[r2SCAN meta-GGA] low-density amorphous structure of InGaZnO4 at 5.53 grams per cubic centimetre, O atom (bonded to 3 In and 1 Zn at 2.02 to 2.19 Å), melt-quench model no. 2, without defects (remark: such values missed their lab check; a learned potential made the glass): C_Q(¹⁷O) = -2.25 MHz, EFG tensor asymmetry = 0.75